DFT results

CaNiIn in C2/m | DFT (r2SCAN) | mean Bader effective charge QB of Ca: 1.34 e | mean Bader effective charge QB of Ni: -0.80 e | mean Bader effective charge QB of In: -0.54 e
KZnCrTe3 in P21/m | r2SCAN+rVV10 | ΔEf: -0.69 eV per atom
Sr2PtZn2 in C2/m | DFT (r2SCAN) | G: 16.3 GPa | modulus of elasticity: 43.1 GPa | Poisson ratio: 0.32 | ρ: 6.28 g cm⁻³ | hydrostatic bulk modulus: 38.6 GPa | AU: 0.39
Y2NiSn6 in Cmmm | DFT (r2SCAN) | yttrium 4d occupation number per atom: 2.2 | Y 4d-band center vs. EF (occupied states): -2.21 eV | nickel 3d occupation number per atom: 8.9 | Ni 3d-band center vs. EF (occupied states): -2.09 eV | tin 5s occupation number per atom: 1.4 | Sn 5s-band center vs. EF (occupied states): -7.42 eV
Tl6CdF8 in R-3 | r2SCAN+SOC | VB spin splitting: 0.00 meV | α (VB spin splitting): 0.00 eV Å | conduction-band spin splitting: 0.00 meV | spin-splitting coefficient α for conduction electrons: 0.00 eV Å
Mg5PtIn in P4/mmm | DFT (r2SCAN) | mean atoms-in-molecules (AIM) basin volume for Mg: 7.8 Å^3 | mean atoms-in-molecules (AIM) basin volume for Pt: 54.6 Å^3 | mean atoms-in-molecules (AIM) basin volume for In: 53.1 Å^3
CaNpP2 in R-3m | DFT (r2SCAN) | N_3d(EF) of Ca in states/(eV·Ca atom): 0.072 | N_6d(EF) of Np in states/(eV·Np atom): 0.15 | N_5f(EF) of Np in states/(eV·Np atom): 0.78 | N_3p(EF) of P in states/(eV·P atom): 0.083
KAuZrS3 in P2_1/m | DFT (r2SCAN) | mean Bader effective charge QB of K: 0.84 e | mean Bader effective charge QB of Au: 0.05 e | mean Bader effective charge QB of Zr: 2.20 e | mean Bader effective charge QB of S: -1.03 e
SrGa5 in I4/mmm | DFT (r2SCAN) | free-carrier plasma energy without interband screening: 4.95 eV | lowest principal unscreened plasma frequency: 1.46 eV | lowest bulk plasmon energy: 13.04 eV | plasmonic quality factor −ε1/ε2 at 633 nm: 0.06 | solar absorptance at zero transmittance: 37 % | visible light transmittance of a 10 nm film: 18 %
LaPO4 in Cmcm | DFT (r2SCAN) | mean atoms-in-molecules (AIM) basin volume for La: 18.3 Å^3 | mean atoms-in-molecules (AIM) basin volume for P: 2.8 Å^3 | mean atoms-in-molecules (AIM) basin volume for O: 15.7 Å^3
Heusler GdAg2In | DFT (r2SCAN) | nearest-neighbour Ag–In distance: 3.03 angstrom | nearest-neighbour Gd–Ag distance: 3.03 angstrom
SrCuScTe3 in P21/m | hybrid DFT (HSE06) | calculated minimum direct energy gap: 0.84 eV | calculated Eg^SOC: 0.68 eV | calculated minimum vertical band gap in the presence of SOC: 0.68 eV
Cs2SnP2 in Ibam | r2SCAN+rVV10 | electron mass parallel to the c-axis: 0.47 m₀ | conduction-band effective mass along b: 2.3 m₀ | conduction-band effective mass along a: 3.0 m₀
Dy2OS2 in Pnma | DFT (r2SCAN) | conduction-band effective mass along b: 0.27 m₀ | electron mass parallel to the c-axis: 0.76 m₀ | conduction-band effective mass along a: 1.3 m₀
ZrSi2-type LuGe2 | DFT (r2SCAN) | mean Bader effective charge QB of Lu: 1.58 e | mean Bader effective charge QB of Ge: -0.79 e
Zr3Fe8Ga in R3m | DFT (r2SCAN) | principal EFG component Vzz at the Ga site: -0.28 ×10²¹ V/m² | (Vxx − Vyy)/Vzz at the Ga site: 0.00 | magnitude of the Ga quadrupole coupling constant: 1.17 MHz | Ga NQR frequency ν_NQR (highest line): 0.585 MHz
La3SnTe2 in Immm | r2SCAN+rVV10 | N_5d(EF) of La in states/(eV·La atom): 0.52 | N_4f(EF) of La in states/(eV·La atom): 0.092 | N_5s(EF) of Sn in states/(eV·Sn atom): 0.003 | N_5p(EF) of Sn in states/(eV·Sn atom): 0.16 | N_5s(EF) of Te in states/(eV·Te atom): 0.002 | N_5p(EF) of Te in states/(eV·Te atom): 0.052
BaSn3Ge in Cm | DFT (r2SCAN) | DOS at the Fermi level (SOC included): 0.36 per eV per atom
ScIr2Ga in P4/mmm | DFT (r2SCAN) | resistivity–mean free path product along the worst axis: 207 ×10⁻¹⁶ Ω m²
AgGa6Al12 in R-3 | DFT (r2SCAN) | nearest-neighbour Ga–Al distance: 2.64 angstrom | nearest-neighbour Ag–Al distance: 2.76 angstrom
Ti3PtO in I4/mcm | DFT (r2SCAN) | DOS at the Fermi level (SOC included): 0.76 per eV per atom | spin-orbit-corrected cohesive energy E_coh: 6.02 eV per atom
CaLa3Ir in C2 | DFT (r2SCAN) | mean Bader effective charge QB of Ca: 1.14 e | mean Bader effective charge QB of La: 0.45 e | mean Bader effective charge QB of Ir: -2.50 e
SrVO(PO4) in C2/c | r2SCAN+U | net spin moment: 0.25 μB/atom
TaW6Mo5 in Immm | DFT (r2SCAN) | ΔEf: -0.04 eV per atom